Calculated properties

crystal	symmetry	case	method	electron affinity [eV]
KLiZnO2	C2/m	(1 0 0) slab, 9.3 Å thick layer	HISS	0.84